With r2SCAN on r2SCAN+rVV10 geometries, we obtain for a surface Ir atom (bonded to 9 Ir, and to Cl of the adsorbate; level with the adsorbate-free surface's top heavy atom; one of 6 alike) beside the adsorbed product of the step MoO2Cl* → MoO2* + Cl* (earlier: MoO2Cl2 dissociates at its bond to Cl) on bare (111)-oriented iridium surface (θ = 0.98 nm⁻²) (remark: the product may have lower forms) a Bader charge of Ir (ground state) of 0.08 e, a Bader charge of Ir (with the core hole, counting its charge) of -0.08 e and a range of the initial-state Ir 4f7/2 shifts over the like atoms (highest less lowest) of 0.10 eV.